Simulation summary

Compound, Symmetry, System, Method, Average volume per atom [Å³/atom]
ordered AlP0.5Sb0.5, No. 26, -, HSE06, 24.6
CaZrIr2, No. 123, -4.5% biaxial strain in the (001) plane, r2SCAN+SOC, 17.9